Relaxed structures from a DFT study of In on P's site near the interface of Al2O3 on In-terminated InP(001)

They can include metastable forms and reference structures, such as a clean host or a free molecule. Learned potentials proposed many of the starting structures, and made any amorphous part.

A periodic cell (Al58H2In57O98P47, charge +3, net moment 1 μB), relaxed in r2SCAN:
262
Lattice="11.8136 0 0 0 11.8136 0 0.3338 0.4991 31.6408" pbc="T T T"
H 4.214 1.31 0.032
In 0.034 6.549 0.033
In 6.217 5.559 0.081
O 7.261 10.385 0.191
In 0.173 11.505 0.335
In 2.887 2.462 0.448
In 9.366 4.927 0.524
In 5.68 11.725 0.476
In 8.601 8.814 0.669
In 2.964 9.038 0.996
P 4.333 4.382 1.413
P 7.388 1.551 1.544
P 10.332 10.273 1.787
P 1.145 1.464 1.907
P 7.126 7.204 1.881
P 1.444 7.313 1.886
P 4.404 10.525 2.252
In 8.844 0.054 3.125
In 5.855 3.05 3.062
In 3.022 5.753 3.222
In 11.516 3.181 3.294
In 8.829 5.765 3.254
In 5.879 8.825 3.434
In 11.741 8.886 3.374
In 2.729 0.172 3.498
P 10.234 1.487 4.719
P 4.453 1.604 4.681
P 1.477 4.407 4.702
P 7.306 4.376 4.698
P 4.332 7.332 4.749
P 10.28 7.313 4.697
P 7.43 10.39 4.683
P 1.392 10.333 4.843
In 8.794 2.941 6.235
In 2.983 3.015 6.245
In 5.897 5.923 6.216
In 11.839 5.921 6.204
In 8.866 8.897 6.195
In 5.91 11.865 6.163
In 2.922 8.863 6.271
In 11.732 11.875 6.258
P 10.314 4.458 7.634
P 7.37 7.44 7.643
P 4.428 10.395 7.637
P 1.468 1.534 7.657
P 7.334 1.502 7.71
P 4.43 4.493 7.71
P 1.436 7.416 7.709
P 10.297 10.37 7.701
In 8.883 5.985 9.127
In 5.912 8.939 9.147
In 2.96 11.884 9.146
In 5.911 3.03 9.194
In 11.814 3.026 9.153
In 2.961 5.981 9.183
In 11.802 8.931 9.186
In 8.85 11.872 9.188
P 10.352 1.549 10.626
P 4.418 1.563 10.626
P 1.455 4.533 10.621
P 7.407 4.54 10.611
P 10.339 7.448 10.636
P 4.454 7.458 10.625
P 1.465 10.435 10.616
P 7.376 10.404 10.639
In 2.957 3.083 12.08
In 8.914 3.093 12.081
In 5.97 6.026 12.131
In 11.835 6.014 12.149
In 2.948 8.944 12.056
In 8.878 8.943 12.107
In 11.834 11.914 12.146
In 5.953 11.954 12.1
P 7.435 1.658 13.547
P 4.438 10.432 13.466
P 1.472 1.666 13.569
P 4.459 4.54 13.555
P 10.372 4.531 13.621
P 1.492 7.53 13.604
P 7.468 7.473 13.636
P 10.319 10.434 13.591
In 3.026 11.975 14.888
In 3.01 6.037 15.018
In 5.989 9.088 14.955
In 8.914 12.02 15.04
In 5.937 3.091 15.055
In 11.761 8.946 15.098
In 11.835 3.099 15.155
In 8.942 5.979 15.156
P 1.399 10.671 16.343
P 4.619 1.401 16.443
P 4.604 7.514 16.423
P 7.273 10.704 16.449
P 10.397 1.567 16.637
P 7.409 4.507 16.629
P 1.569 4.62 16.553
P 10.475 7.378 16.723
In 2.986 9.08 17.42
In 8.829 9.081 17.527
In 3.064 2.897 17.653
In 6.345 6.409 17.933
In 0.373 0.412 18.138
In 8.852 2.946 18.128
O 1.502 7.914 18.342
In 6.046 0.336 18.434
In 0.48 6.13 18.359
O 7.291 8.094 18.599
O 1.506 2.026 18.802
O 7.75 1.404 19.156
O 4.446 3.321 19.153
H 9.653 3.989 19.256
O 2.655 10.159 19.262
O 8.605 10.244 19.339
O 3.406 6.016 19.636
Al 1.289 8.984 19.702
O 4.317 0.707 19.776
O 5.611 10.261 19.79
O 0.699 4.639 19.894
Al 7.116 9.311 19.88
O 11.402 9.38 19.944
Al 4.611 4.838 19.969
O 6.102 5.819 19.963
O 11.526 11.818 20.072
Al 1.117 2.958 20.232
Al 10.079 10.689 20.276
Al 3.944 10.866 20.28
Al 4.364 2.258 20.738
O 11.763 7.03 20.653
Al 7.946 1.474 20.953
O 11.419 2.514 21.06
Al 3.098 6.855 21.086
O 2.282 8.376 21.064
O 6.237 2.227 21.153
O 2.591 2.988 21.225
O 9.511 0.514 21.321
Al 0.467 5.564 21.364
O 7.158 8.285 21.382
Al 6.209 6.756 21.496
Al 10.967 8.407 21.482
O 4.758 4.077 21.584
O 9.583 9.621 21.608
Al 11.381 0.808 21.708
O 8.526 3.125 21.701
O 3.158 10.734 21.955
Al 10.251 3.333 22.142
Al 6.697 3.75 22.101
O 2.134 5.716 22.126
O 4.547 6.977 22.105
O 7.311 12.071 22.227
O 4.25 1.26 22.388
O 10.942 4.967 22.379
O 1.208 0.985 22.567
Al 3.085 4.131 22.572
O 6.948 5.517 22.552
O 9.848 7.468 22.646
Al 2.169 9.329 22.558
Al 8.464 8.657 22.652
O 0.351 9.158 22.651
Al 5.932 1.191 22.822
Al 2.826 0.386 23.019
Al 8.96 11.631 23.018
O 10.842 11.589 23.197
O 10.912 2.512 23.567
O 6.522 2.794 23.591
Al 10.287 6.095 23.609
O 1.613 3.81 23.765
O 2.902 8.209 23.75
O 8.541 10.082 23.84
Al 0.957 2.154 23.927
O 4.151 4.835 23.86
Al 3.816 6.652 23.872
Al 11.796 10.347 23.923
O 7.599 7.814 24.06
Al 7.317 6.091 24.212
O 1.806 10.457 24.204
O 8.83 1.141 24.303
O 8.992 5.285 24.48
O 6.083 0.59 24.647
O 2.77 1.321 24.577
O 11.727 6.481 24.593
Al 7.313 1.853 24.819
Al 1.189 5.209 24.823
O 5.29 6.904 24.84
Al 10.273 1.802 25.172
Al 2.418 9.088 25.198
O 2.618 6.078 25.341
Al 8.206 9.085 25.25
O 12.041 1.529 25.426
Al 5.066 4.793 25.364
O 11.011 9.693 25.369
O 6.824 4.915 25.455
O 6.366 9.725 25.669
O 9.462 7.726 25.789
Al 11.406 7.902 25.846
Al 8.522 4.243 25.933
Al 3.704 1.606 26.04
Al 5.419 8.268 25.951
O 10.202 3.428 26.135
Al 6.024 11.414 26.098
O 4.644 3.176 26.155
O 7.817 2.603 26.297
O 3.772 8.886 26.305
O 1.28 8.474 26.378
O 1.057 4.456 26.45
O 9.751 0.593 26.742
Al 10.332 10.61 26.842
O 4.55 12.044 26.849
O 8.621 9.863 26.877
Al 0.839 1.092 26.961
O 4.535 5.577 27.01
Al 2.656 5.291 27.054
Al 9.425 6.742 27.226
O 11.167 6.684 27.214
O 0.326 11.294 27.198
O 2.418 1.692 27.313
Al 11.512 3.712 27.295
O 6.563 7.646 27.261
O 8.68 5.185 27.485
O 6.889 12.186 27.491
Al 8.345 1.381 27.654
Al 2.71 8.293 27.733
Al 4.82 3.882 27.869
Al 7.741 8.829 28.033
O 11.673 2.096 28.096
O 2.073 6.619 28.096
O 3.086 4.047 28.303
Al 5.516 6.542 28.308
O 10.869 9.5 28.287
Al 0.414 6.33 28.525
Al 5.32 0.698 28.6
O 8.916 7.627 28.648
O 4.296 7.91 28.572
O 6.137 4.86 28.672
Al 0.516 10.373 28.654
O 4.853 2.391 28.769
O 8.254 2.825 28.843
O 2.142 9.696 28.815
Al 3 2.279 28.929
Al 7.836 4.525 28.916
O 11.733 4.628 28.856
O 6.728 9.724 29.152
Al 10.812 1.102 29.327
O 9.087 0.54 29.387
O 3.593 12.243 29.415
O 11.877 7.576 29.695
Al 10.189 8.423 29.652
Al 5.365 8.728 29.741
O 11.935 11.669 29.86
O 6.082 7.138 30.035
Al 3.044 10.721 30.004
O 6.411 12.232 30.027
Al 7.829 10.998 30.066
O 9.162 9.732 30.236
O 1.891 2.805 30.321
Al 12.085 3.649 30.345
O 10.798 2.382 30.599
O 8.151 4.858 30.665
O 4.318 9.685 30.718
In 8.585 2.33 30.843
O 10.112 7.539 31.441
O 11.779 4.957 31.518
O 2.08 10.771 31.472

A periodic cell (Al58H2In57O98P47, charge +2), relaxed in r2SCAN:
262
Lattice="11.8136 0 0 0 11.8136 0 0.3338 0.4991 31.6408" pbc="T T T"
H 4.373 1.45 0.074
In 11.029 6.518 0.086
O 7.798 10.873 0.227
In 2.907 2.657 0.401
In 0.327 11.543 0.386
In 5.806 0.087 0.45
In 11.239 3.775 0.56
In 8.688 9.204 1.025
In 2.925 8.856 1.093
P 4.438 4.536 1.448
P 7.414 1.713 1.66
P 1.233 7.241 1.822
P 7.272 7.29 1.804
P 1.512 1.319 1.982
P 4.59 10.387 2.068
P 10.519 10.53 2.059
In 5.887 3.192 3.085
In 8.898 0.258 3.236
In 11.742 2.967 3.206
In 2.946 5.873 3.164
In 0.119 8.921 3.415
In 5.957 8.826 3.485
In 3.074 11.853 3.49
In 8.649 6.209 3.6
P 4.582 1.657 4.718
P 1.502 4.41 4.674
P 7.497 10.451 4.712
P 10.342 1.608 4.821
P 7.36 4.453 4.783
P 4.37 7.352 4.766
P 10.407 7.467 4.842
P 1.563 10.389 4.894
In 6.003 0.115 6.213
In 3.02 3.039 6.214
In 0.113 5.918 6.235
In 11.855 0.114 6.262
In 8.902 3.06 6.315
In 5.91 5.985 6.29
In 3.027 8.902 6.327
In 8.921 9.021 6.29
P 1.54 1.594 7.701
P 7.431 1.573 7.745
P 4.455 4.507 7.733
P 10.392 4.547 7.73
P 1.514 7.445 7.735
P 7.416 7.512 7.688
P 4.512 10.458 7.692
P 10.403 10.459 7.748
In 5.965 3.073 9.214
In 11.884 3.069 9.202
In 3.017 6.012 9.217
In 8.924 6.065 9.181
In 5.969 8.999 9.203
In 11.873 8.963 9.206
In 3.022 11.933 9.18
In 8.931 11.939 9.229
P 7.447 4.592 10.639
P 1.518 10.48 10.643
P 4.474 1.614 10.661
P 10.412 1.607 10.678
P 1.51 4.582 10.67
P 4.502 7.501 10.657
P 10.395 7.511 10.678
P 7.444 10.466 10.673
In 3.005 3.123 12.117
In 8.95 3.144 12.111
In 2.985 8.98 12.082
In 8.925 8.996 12.145
In 6 11.998 12.13
In 6.006 6.067 12.164
In 11.875 6.056 12.183
In 11.883 11.95 12.18
P 4.476 10.472 13.482
P 1.508 1.711 13.6
P 7.47 1.707 13.574
P 4.494 4.585 13.591
P 1.526 7.572 13.634
P 10.36 10.481 13.627
P 10.405 4.575 13.651
P 7.505 7.515 13.657
In 3.058 12.01 14.905
In 6.014 9.12 14.972
In 8.938 0.247 15.064
In 5.963 3.127 15.085
In 3.025 6.067 15.052
In 11.785 8.974 15.13
In 11.857 3.134 15.189
In 8.97 6.022 15.183
P 4.624 7.545 16.438
P 1.425 10.706 16.351
P 4.632 1.441 16.461
P 7.285 10.744 16.455
P 7.439 4.54 16.647
P 1.575 4.663 16.587
P 10.411 1.601 16.665
P 10.494 7.414 16.748
In 3.006 9.109 17.432
In 8.835 9.113 17.531
In 3.054 2.919 17.67
In 6.353 6.424 17.949
In 0.374 0.413 18.157
In 8.857 2.97 18.16
O 1.499 7.958 18.326
In 6.038 0.359 18.448
In 0.491 6.165 18.419
O 7.296 8.119 18.588
O 1.493 2.036 18.802
O 7.735 1.435 19.164
O 4.436 3.346 19.16
H 9.639 4.016 19.295
O 2.644 10.194 19.263
O 8.583 10.282 19.329
O 3.333 6.016 19.65
Al 1.278 9.026 19.688
O 4.305 0.728 19.777
O 5.595 10.282 19.772
O 0.656 4.625 19.905
Al 7.103 9.33 19.875
O 11.381 9.383 19.916
Al 4.564 4.862 19.984
O 6.048 5.852 19.962
O 11.52 11.818 20.087
Al 1.087 2.952 20.241
Al 10.058 10.704 20.279
Al 3.933 10.889 20.288
O 11.725 7.008 20.608
Al 4.342 2.275 20.749
Al 7.918 1.489 20.965
O 11.387 2.51 21.063
Al 3.036 6.856 21.109
O 2.24 8.387 21.051
O 6.209 2.251 21.164
O 2.568 2.984 21.215
O 9.487 0.518 21.318
Al 0.403 5.551 21.373
O 7.116 8.299 21.362
Al 6.163 6.775 21.507
Al 10.935 8.395 21.45
O 4.71 4.089 21.594
O 9.556 9.607 21.573
Al 11.359 0.81 21.729
O 8.492 3.127 21.722
O 3.134 10.732 21.949
Al 6.661 3.763 22.128
O 2.067 5.71 22.13
O 4.495 6.953 22.105
Al 10.218 3.321 22.157
O 7.276 12.076 22.206
O 4.223 1.258 22.387
O 10.874 4.961 22.38
O 1.191 0.988 22.572
Al 3.043 4.131 22.568
O 6.877 5.525 22.56
O 9.817 7.455 22.592
Al 8.439 8.653 22.633
O 0.305 9.144 22.629
Al 2.127 9.331 22.557
Al 5.905 1.189 22.834
Al 2.803 0.371 23.019
Al 8.925 11.641 23.02
O 10.815 11.585 23.196
O 10.904 2.498 23.568
O 6.454 2.803 23.616
Al 10.176 6.093 23.606
O 1.588 3.793 23.732
O 2.876 8.208 23.725
O 8.519 10.082 23.811
Al 0.94 2.144 23.942
O 4.101 4.804 23.895
Al 3.802 6.647 23.914
Al 11.737 10.317 23.923
O 7.594 7.803 24.004
O 8.801 1.193 24.248
O 1.75 10.432 24.181
Al 7.127 6.133 24.251
O 8.877 5.297 24.477
O 6.092 0.583 24.629
O 2.758 1.243 24.595
O 11.651 6.457 24.551
Al 7.295 1.864 24.83
Al 1.135 5.213 24.761
O 5.303 6.977 24.785
Al 10.247 1.811 25.182
Al 2.352 9.06 25.178
Al 8.155 9.07 25.23
O 2.533 6.135 25.286
Al 5.003 4.522 25.372
O 6.72 4.859 25.441
O 10.954 9.693 25.373
O 12.04 1.596 25.464
O 6.342 9.682 25.537
O 9.411 7.727 25.743
Al 11.31 7.857 25.813
Al 8.463 4.264 25.924
Al 5.362 8.296 25.962
Al 6.117 11.345 26.038
Al 3.707 1.385 26.066
O 10.168 3.467 26.144
O 4.542 2.991 26.201
O 7.801 2.616 26.305
O 1.183 8.443 26.329
O 3.684 8.864 26.305
O 1.066 4.408 26.369
O 9.747 0.634 26.622
O 8.544 9.892 26.814
Al 10.253 10.651 26.827
O 4.61 11.841 26.795
O 4.419 5.401 26.907
Al 0.775 1.089 27
Al 2.573 5.346 26.987
O 11.027 6.581 27.151
Al 9.27 6.784 27.213
O 6.468 7.617 27.224
O 0.289 11.29 27.209
Al 11.504 3.754 27.274
O 2.44 1.421 27.373
O 6.998 12.143 27.429
O 8.528 5.208 27.466
Al 8.412 1.419 27.665
Al 2.572 8.237 27.684
Al 4.643 3.666 27.936
O 1.88 6.614 28.033
O 11.683 2.159 28.13
Al 5.443 6.435 28.176
Al 7.583 9.077 28.16
O 2.933 4.14 28.409
O 10.744 9.662 28.363
Al 12.051 6.359 28.527
O 4.111 7.655 28.495
O 5.953 4.728 28.643
O 8.762 7.677 28.585
O 5.968 9.884 28.611
Al 5.503 11.975 28.558
O 4.808 2.069 28.686
Al 0.426 10.459 28.721
O 11.974 4.6 28.845
O 1.968 9.568 28.847
O 8.244 2.84 28.897
Al 7.681 4.498 28.866
Al 3.196 1.453 28.987
O 9.301 0.652 29.27
O 3.825 11.686 29.409
Al 10.918 1.36 29.54
Al 5.166 8.614 29.542
Al 1.651 3.862 29.609
Al 9.909 8.637 29.565
O 8.413 9.785 29.625
O 11.419 7.437 29.68
O 6.117 7.158 29.875
O 11.98 11.793 29.936
O 6.536 12.185 30.037
O 2.177 2.235 30.15
Al 2.989 10.345 30.087
Al 8.128 11.404 30.113
O 7.985 4.868 30.595
O 4.155 9.235 30.789
O 10.748 2.521 30.9
In 8.648 2.849 31.017
O 1.681 4.508 31.246
O 10.158 8.676 31.329
O 2.094 10.658 31.539
In 6.626 6.147 31.604

A periodic cell (Al58H2In57O98P47), relaxed in r2SCAN:
262
Lattice="11.8136 0 0 0 11.8136 0 0.3338 0.4991 31.6408" pbc="T T T"
In 0.385 0.193 0.039
O 7.861 10.976 0.116
In 11.235 6.949 0.181
In 6.019 0.367 0.344
In 3.042 2.949 0.606
In 11.317 4.327 0.853
In 8.913 9.451 0.987
In 3.055 9.274 1.127
P 4.623 4.742 1.592
P 7.577 1.884 1.689
P 7.506 7.449 1.718
P 1.49 7.56 1.864
P 1.555 1.522 2.009
P 4.797 10.718 2.048
P 10.732 10.818 1.984
In 9.04 0.41 3.233
In 6.071 3.292 3.158
In 3.11 6.125 3.215
In 0.115 3.248 3.33
In 6.133 9.005 3.37
In 0.222 9.179 3.389
In 3.171 0.274 3.477
In 8.937 6.307 3.468
P 7.636 10.592 4.717
P 4.696 1.818 4.787
P 10.488 1.778 4.839
P 1.723 4.636 4.78
P 7.553 4.654 4.774
P 4.572 7.578 4.774
P 10.56 7.654 4.833
P 1.704 10.58 4.91
In 6.123 0.236 6.205
In 0.235 6.106 6.245
In 0.162 0.275 6.266
In 3.174 3.207 6.286
In 9.025 3.211 6.307
In 6.077 6.152 6.262
In 3.159 9.071 6.313
In 9.042 9.149 6.277
P 1.655 1.744 7.737
P 7.547 1.711 7.748
P 10.513 4.699 7.742
P 7.548 7.655 7.72
P 4.63 10.601 7.724
P 4.626 4.684 7.764
P 1.649 7.612 7.756
P 10.518 10.597 7.754
In 3.113 0.241 9.192
In 9.024 0.241 9.219
In 0.159 3.197 9.209
In 6.076 3.189 9.222
In 3.122 6.139 9.217
In 9.026 6.179 9.193
In 0.153 9.092 9.208
In 6.066 9.113 9.211
P 4.568 1.73 10.678
P 10.497 1.719 10.69
P 1.607 4.7 10.682
P 7.548 4.7 10.666
P 4.594 7.614 10.681
P 10.491 7.627 10.697
P 1.605 10.595 10.667
P 7.537 10.58 10.687
In 6.065 0.268 12.134
In 3.069 3.209 12.124
In 9.018 3.223 12.126
In 3.044 9.062 12.09
In 11.939 0.225 12.186
In 0.128 6.141 12.19
In 6.071 6.149 12.171
In 8.989 9.084 12.154
P 4.535 10.547 13.491
P 1.565 1.79 13.614
P 7.529 1.781 13.591
P 4.552 4.666 13.607
P 10.417 10.562 13.647
P 10.466 4.655 13.666
P 7.563 7.594 13.672
P 1.583 7.651 13.654
In 3.088 0.241 14.909
In 6.039 9.165 14.985
In 8.964 0.297 15.084
In 5.997 3.18 15.089
In 3.055 6.119 15.063
In 11.813 9.023 15.144
In 11.884 3.182 15.199
In 9.006 6.079 15.194
P 1.459 10.744 16.365
P 4.663 1.484 16.455
P 4.643 7.591 16.459
P 7.312 10.776 16.471
P 1.598 4.706 16.595
P 10.438 1.644 16.683
P 7.475 4.577 16.652
P 10.524 7.454 16.763
In 2.998 9.121 17.466
In 8.836 9.119 17.549
In 3.036 2.918 17.649
In 6.343 6.418 17.964
In 0.351 0.394 18.185
In 8.86 2.983 18.182
O 1.486 7.966 18.343
In 6.021 0.35 18.448
In 0.505 6.158 18.458
O 7.299 8.107 18.592
O 1.489 2.021 18.781
O 7.74 1.417 19.134
O 4.398 3.324 19.156
H 9.606 4.051 19.319
O 2.608 10.181 19.301
O 8.558 10.263 19.35
O 4.27 0.686 19.749
O 3.276 5.981 19.665
Al 1.251 9.013 19.722
O 5.565 10.241 19.776
O 0.633 4.584 19.906
Al 7.08 9.302 19.893
O 11.34 9.328 19.934
Al 4.516 4.833 19.993
O 5.992 5.834 19.962
O 11.502 11.767 20.105
Al 1.056 2.908 20.228
Al 10.037 10.66 20.306
Al 3.915 10.854 20.312
O 11.68 6.942 20.607
Al 4.307 2.238 20.73
Al 7.89 1.428 20.939
O 11.338 2.458 20.994
O 6.173 2.188 21.112
Al 2.99 6.808 21.138
O 2.204 8.341 21.072
O 2.525 2.928 21.218
O 9.457 0.455 21.309
Al 0.357 5.487 21.388
O 7.068 8.242 21.359
Al 6.113 6.723 21.533
Al 10.885 8.325 21.459
O 4.665 4.029 21.587
O 9.501 9.542 21.584
O 8.448 3.066 21.683
Al 11.302 0.786 21.773
O 3.112 10.655 21.981
Al 10.174 3.253 22.109
Al 6.608 3.684 22.112
O 2.021 5.649 22.136
O 4.446 6.892 22.131
O 7.221 11.963 22.108
O 4.19 1.185 22.331
O 10.819 4.888 22.376
O 1.159 0.91 22.535
O 6.82 5.441 22.546
Al 2.983 4.068 22.582
O 9.767 7.374 22.596
Al 8.383 8.567 22.642
O 0.259 9.056 22.621
Al 2.079 9.26 22.603
Al 5.869 1.081 22.779
Al 8.864 11.526 22.986
Al 2.774 12.141 22.98
O 10.759 11.47 23.189
O 10.877 2.333 23.449
O 6.394 2.689 23.563
Al 10.106 6.003 23.622
O 1.511 3.727 23.731
O 2.79 8.098 23.761
O 8.418 9.986 23.814
Al 0.929 2.05 23.931
O 4.035 4.718 23.905
Al 11.664 10.198 23.935
Al 3.718 6.549 23.959
O 7.51 7.69 23.978
O 8.732 1.132 24.122
O 1.67 10.312 24.215
Al 7.075 6.013 24.253
O 8.797 5.18 24.448
O 6.057 0.441 24.539
O 2.695 1.213 24.537
O 11.572 6.343 24.582
Al 7.234 1.745 24.771
Al 1.053 5.101 24.825
O 5.215 6.851 24.837
Al 10.184 1.69 25.096
Al 2.251 8.939 25.228
Al 8.041 8.944 25.235
O 2.465 6.004 25.347
O 10.83 9.515 25.319
O 11.975 1.491 25.402
Al 4.913 4.48 25.421
O 6.641 4.75 25.432
O 6.221 9.55 25.514
O 9.292 7.574 25.768
Al 8.395 4.137 25.921
Al 11.199 7.732 25.865
O 10.114 3.358 26.046
Al 5.266 8.171 26.021
Al 6.007 11.233 25.979
Al 3.599 1.329 26.053
O 7.731 2.492 26.225
O 4.44 2.925 26.207
O 3.583 8.719 26.349
O 9.649 0.484 26.44
O 0.979 4.271 26.411
O 1.081 8.308 26.366
O 4.489 11.748 26.688
O 8.419 9.765 26.807
Al 10.125 10.526 26.759
Al 0.655 0.942 26.95
O 4.335 5.288 26.995
O 12.016 11.114 27.036
Al 2.477 5.191 27.073
O 10.931 6.44 27.189
O 6.395 7.489 27.247
O 2.312 1.334 27.322
Al 11.384 3.598 27.284
Al 9.166 6.638 27.256
O 6.866 12.051 27.347
O 8.449 5.056 27.47
Al 8.343 1.279 27.587
Al 2.491 8.067 27.732
O 11.503 1.975 28.036
Al 4.575 3.563 27.979
O 1.761 6.465 28.096
Al 7.477 8.936 28.18
O 10.66 9.462 28.218
Al 5.414 6.312 28.265
O 2.841 3.979 28.486
O 4.032 7.514 28.542
Al 0.353 10.264 28.549
Al 5.382 11.889 28.509
Al 11.921 6.196 28.597
O 8.679 7.561 28.612
O 5.858 9.77 28.568
O 4.678 1.94 28.66
O 5.933 4.577 28.678
O 8.359 2.649 28.776
Al 7.684 4.223 28.91
O 11.871 4.424 28.879
O 1.873 9.395 28.852
Al 3.038 1.362 28.959
O 9.212 12.102 28.962
O 3.685 11.575 29.272
Al 10.749 1.033 29.378
Al 9.843 8.574 29.54
Al 5.045 8.552 29.567
Al 1.537 3.723 29.712
O 11.255 7.276 29.733
O 8.285 9.633 29.659
O 11.981 11.585 29.689
O 6.041 7.115 29.904
Al 8.036 11.306 30.021
O 6.427 12.063 29.982
O 1.937 2.036 30.133
Al 2.831 10.31 30.064
O 8.004 4.801 30.568
O 4.03 9.232 30.782
O 10.822 1.843 30.907
O 10.386 9.029 31.192
O 1.711 4.493 31.283
In 9.494 3.431 31.515
O 2.091 10.894 31.525
H 4.743 2.289 31.616
In 6.791 6.181 31.588
